Calculated properties

Task: estimate the DFT (r2SCAN) result for BiCoO3 (#161).
Answer: net magnetic moment 0.00 μB per atom

Task: estimate the G₀W₀@r²SCAN (with r²SCAN's spin-orbit coupling added) result for SrGeO3 (Pm-3m).
Answer: calculated least direct gap by G0W0 with spin-orbit coupling 3.29 eV and calculated excess of the least direct gap over the band gap by G0W0 with spin-orbit coupling 0.72 eV

Q: What does DFT (r2SCAN) give for Ti2Ni3Pd3 (#194)?
A: The bulk modulus is 203 GPa.

Task: estimate the DFT (r2SCAN) result for a (100)-oriented surface of ordered Hf0.8Ti0.2N (#87).
Answer: surface energy 2.14 J/m²

Task: estimate the hybrid DFT (HSE06) result for Ga8O11F2 (C2/m).
Answer: calculated least direct gap 4.36 eV and calculated band gap with spin-orbit coupling 4.36 eV

Q: What does DFT (r2SCAN) give for TiZnGe (#139)?
A: The shear modulus is 62 GPa and the Young's modulus is 158 GPa.

Task: estimate the r²SCAN+rVV10 result for the (110) surface of NaTaN2 (Pna21).
Answer: surface energy 1.90 J/m²

Task: estimate the DFT (r2SCAN) result for the (110) surface of Mn3(AsO4)2 (P4332).
Answer: surface energy 0.46 J/m²

Task: estimate the r²SCAN+rVV10 result for ZnTeO4 (I41md).
Answer: volume 11.1 Å³ per atom

Task: estimate the DFT (r2SCAN) result for Hf9Ta7N24 (#3).
Answer: shear modulus 121 GPa and Young's modulus 312 GPa

Q: What does DFT (r2SCAN) give for a neutral tantalum vacancy defect in Ba4Ta2S9 (#15)?
A: The change of the net moment by a vacancy is 1 μB.

Q: What does r²SCAN+D4 give for a (001)-oriented surface of YCuI4 (#12)?
A: The surface energy is 0.09 J/m².